Formula  Case  Functional  Principal ¹⁴N hyperfine value (smallest in size) [MHz]  Principal ¹⁴N hyperfine value (middle in size) [MHz]  Principal ¹⁴N hyperfine value (largest in size) [MHz]  Core-polarization part of the isotropic ¹⁴N hyperfine coupling [MHz]
wurtzite AlN  substitutional manganese on the aluminum site, charge -1, spin 5/2, about C3v symmetry, nucleus: N with 3 Al at 1.84 to 1.85 Å and 1 Mn at 2.06 Å, 2.06 Å from the atom with the most spin, mean of 3 alike  HSE06 hybrid DFT  0.45  0.56  1.18  -0.39